First-principles data

Compound & Space group & Case & Method & Remark & Result \\
\hline
VGeO$_{4}$ & I4$_{1}$md, tetragonal & - & LAK & - & maximum local spin moment 1.020 μ_B \\
NpPd$_{2}$Ge$_{2}$(100) surface & I4/mmm, tetragonal & d$_{slab}$ = 4.1 Å & PBEsol+SOC & - & surface energy γ 1.41 J m⁻² \\
W$_{4}$Rh$_{5}$Zn(101) surface & P4/mmm, tetragonal & d$_{slab}$ = 5.4 Å & DFT (r2SCAN) & - & vacuum work function 4.28 eV \\
Cd4ZnS5 & - & (010) film, about 10 Å thick ({110} on the underlying cubic axes), with O for the outermost S & HSEsol & - & calculated direct band gap 1.947 eV \\
IrB$_{3}$ & P$\bar{6}$m2, hexagonal & - & DFT (PBEsol) & - & enthalpy of formation -0.03 eV/atom \\
Zr$_{3}$SiC & Cmcm, orthorhombic & $\mathrm{As_{Si}}$ defect, As doping level: 25% & BEEF-vdW & - & D(E) averaged from about 0.4 eV below to about 0.4 eV above E$_{F}$ 0.588 states/eV per atom \\
ScGa$_{4}$Al$_{3}$N$_{8}$ & Cm, monoclinic & neutral $\mathrm{v_{Al}}$ defect (site 1 of 3), supercell size: 32 atoms & DFT (r2SCAN) & doubtful: the cell, or its vacuum, may be too small for this result & calculated maximum bandgap in the neighbourhood of the Fermi energy 1.369 eV; calculated HOMO-LUMO gap 1.056 eV \\
Fe$_{3}$Al$_{2}$Si$_{3}$ & P$\bar{1}$, triclinic & $\mathrm{Mo_{Al}}$ defect (13-fold site), 1 in every 8 substituted & LMBJ & doubtful & M$_{tot}$ per cell 1.001 μ_B; maximum local spin moment 0.556 μ_B \\
Hf$_{3}$TaRh$_{2}$ & P4/mmm, tetragonal & - & hybrid DFT (HSE06) & doubtful: it includes the strain energy of another functional's geometry & enthalpy of formation -0.68 eV/atom \\
Sr$_{3}$WO$_{6}$ (tristrontium tungstate) & P2$_{1}$/c, monoclinic & - & TASK & - & calculated maximum bandgap in the neighbourhood of the Fermi energy 4.171 eV; calculated HOMO-LUMO gap 4.171 eV \\
CdI2-type SiS2 & P-3m1 & Nb substituting for Si, 6.25% Nb & r2SCAN+D3(BJ) & - & M$_{tot}$ per cell 1 μ_B; maximum local spin moment 0.539 μ_B \\
FeNi5P & P4/mmm & - & mBEEF & - & D(E) averaged from about 0.4 eV below to about 0.4 eV above E$_{F}$ 0.488 states/eV per atom; spin polarisation near the Fermi level -34.08 %; maximum local spin moment 3.361 μ_B \\
In$_{2}$O$_{3}$ (indium oxide) & Pbcn, orthorhombic & (010)-oriented surface, d$_{slab}$ = 5.5 Å & DFT (r2SCAN) & - & surface energy γ 1.50 J m⁻² \\
Y$_{2}$Pd$_{2}$Ga$_{3}$ & C2/m, monoclinic & neutral $\mathrm{Pd_{Y}}$ defect, supercell size: 28 atoms & DFT (PBEsol) & - & D(E) averaged from about 0.4 eV below to about 0.4 eV above E$_{F}$ 0.516 states/eV per atom \\
Ir$_{2}$Co$_{2}$PbGeO$_{12}$ & P31m, trigonal & - & MS1 & - & net spin moment 0.00 μB per atom \\
Hf$_{3}$RhCu$_{2}$(110) surface & P4/mmm, tetragonal & d$_{slab}$ = 9.2 Å & r2SCAN+SOC & - & D(E) averaged from about 0.2 eV below to about 0.2 eV above E$_{F}$ 0.865 states/eV per atom \\
ScSbSe & - & (110) film, about 11 Å thick (on the ordered crystal's own axes), with Y for the outermost Sc & DFT (PBEsol) & - & mean nearest-neighbour (NN) spacing 2.743 Å; thickness d from the bottommost to the topmost atom 8.377 Å; shortest interatomic distance between a substituted site and the remainder of the film 2.675 Å \\
YSi2 & P6/mmm & Ir substituting for Si, 2.08% Ir & hybrid DFT (HSE06) & - & D(E) averaged from about 0.4 eV below to about 0.4 eV above E$_{F}$ 0.408 states/eV per atom \\
AuNiBi2 & P-3m1 & (10-10) surface, 7.5 Å film & SevenNet-l3i5 (machine-learned potential) & - & surface energy γ 0.35 J m⁻² \\
Nb$_{3}$V & Fm$\bar{3}$m, cubic & neutral $\mathrm{Va_{Nb}}$ defect (next to 8 Nb), supercell size: 32 atoms & DFT (r2SCAN) & - & D(E) averaged from about 0.4 eV below to about 0.4 eV above E$_{F}$ 1.264 states/eV per atom \\
Mg$_{3}$La$_{2}$Zn$_{3}$(11$\bar{2}$0) surface & R3m, rhombohedral & d$_{slab}$ = 7.5 Å & SG4 & - & D(E) averaged from about 0.2 eV below to about 0.2 eV above E$_{F}$ 0.751 states/eV per atom \\
Mg$_{8}$N$_{4}$HF$_{3}$ & R$\bar{3}$m, rhombohedral & - & hybrid DFT (HSE06) & - & mass density 2.906 g cm⁻³; mean nearest-neighbour (NN) spacing 2.159 Å; unit-cell parameter a 6.290 Å; unit cell dimension c 15.43 Å; mean bond length at the F site for 6-fold coordination 2.384 Å; mean bond length at the H site for 6-fold coordination 2.386 Å \\
ScRhPtSn(100) surface & I$\bar{4}$m2, tetragonal & d$_{slab}$ = 8.4 Å & mBEEF & - & D(E) averaged from about 0.2 eV below to about 0.2 eV above E$_{F}$ 0.619 states/eV per atom \\
PtAu & P4/nmm, tetragonal & neutral $\mathrm{v_{Pt}}$ defect, supercell size: 36 atoms & SG4 & - & D(E) averaged from about 0.4 eV below to about 0.4 eV above E$_{F}$ 0.876 states/eV per atom \\